Simulation summary

With r2SCAN+rVV10//rev-vdW-DF2, we obtain for the reaction BNB* → BN* + B* on Ru(10-15) (remark: not checked against measurements) a ΔEr (each adsorbed species calculated separately) of -0.22 eV. With DFT-r2SCAN, we obtain for a Fe_W center in WO₃ (P2₁/c) (remark: this charge state isn't settled) a nearest-neighbour Fe–O distance, charge state +2 of 1.67 Å, a displacement of Fe from the lattice site in charge state +2 of 0.64 Å, a nearest-neighbour Fe–O distance, charge state -1 of 1.67 Å, a displacement of Fe from the lattice site in charge state -1 of 0.10 Å, a nearest-neighbour Fe–O distance, charge state -3 of 1.85 Å and a displacement of Fe from the lattice site in charge state -3 of 0.04 Å. With harmonic transition-state theory on rev-vdW-DF2, we obtain for the bond scission of adsorbed CH₃CH₂CHC that gives CH₃CHCHC* and H* on iridium (211) (remark: this method missed its lab check on barriers) a base-10 logarithm of the forward reaction rate constant in s⁻¹ at 200 °C of 7.9, a base-10 logarithm of the forward reaction rate constant in s⁻¹ at 300 °C of 8.8, a base-10 logarithm of the forward reaction rate constant in s⁻¹ at 400 °C of 9.4 and a log₁₀(k_−1/s⁻¹), reverse step, per site with θ = 1 for each reacting adsorbate, T = 300 °C of 2.8. Calculations on gaseous Rh(NMe2)⁻ (anion of: (dimethylamido)rhodium) with ωB97M-V//ωB97X-D3(BJ) (remark: spin-contaminated) yield a ground-state multiplicity of 2. Calculations on an Zn atom inserted into amorphous Si₃N₄ (charge q = 0, average of all cells) with DFT-r2SCAN (remark: a learned potential made the glass) yield a q_Bader(Zn) at the migration saddle of 1.07 e, a M_tot at the migration TS of 0 μ_B, a nearest-neighbor distance of Zn at the transition state of migration of 1.86 Å and a strain energy of the glass at the transition state of migration of 5.49 eV. Calculations on gaseous Ru(CO)3(tBu-dad) (name: tricarbonyl(1,4-di-tert-butyl-1,4-diazabutadiene)ruthenium) with binary-encounter-Bethe (BEB) theory on Hartree-Fock orbitals with an ωB97M-V threshold (remark: not checked against measurements; Hartree-Fock's electronic state may differ from DFT's) yield a ⟨σ_ion v⟩ for Maxwellian electrons at kT_e = 2 eV of 1.3e-15 m³/s, a ⟨σ_ion v⟩ for Maxwellian electrons at kT_e = 3 eV of 7.9e-15 m³/s, a ⟨σ_ion v⟩ for Maxwellian electrons at kT_e = 5 eV of 4.7e-14 m³/s and a ⟨σ_ion v⟩ for Maxwellian electrons at kT_e = 10 eV of 2.5e-13 m³/s. With optB88-vdW//r2SCAN+rVV10, we obtain for the reaction [C2H5O]* + MoCl5 → Cl* + [C2H5O]MoCl4 at a full inhibitor layer of ethanol (bound by EtOH + OH* → C2H5O* + H2O; 4.7 per nm²), less one molecule per cell, on amorphous Ta2O5 with 4.7 OH per nm² (1.27 nm² cell) (remark: not checked against measurements; in the adsorbed product the ligand only bridges to the surface; one patch of a glass that a learned potential made; the slab has a lower form) a reaction energy before product desorption, relative to the separated reactants of -1.37 eV. Calculations on the reaction Hf(NMe2)4 → C8H23HfN4* + H* (by C-H scission; Hf(NMe2)4 = tetrakis(dimethylamido)hafnium) at a full inhibitor layer of trimethoxy(phenyl)silane (bound by SiPh(OMe)3 → SiC9H13O3* + ½ H2; 1.3 per nm²), less one molecule per cell, on clean W(110) (in-plane cell area 1.48 nm², pressure of the gas 10 Pa) with transition-state theory on rev-vdW-DF2//r2SCAN+rVV10 (remark: not checked against measurements; with estimated vibrations) yield a log₁₀ of the net reaction rate per surface site (s⁻¹) at 150 °C, side reactions ignored of 4.1, a log₁₀ of the net reaction rate per surface site (s⁻¹) at 250 °C, side reactions ignored of 4.1 and a log₁₀ of the net reaction rate per surface site (s⁻¹) at 350 °C, side reactions ignored of 4.0.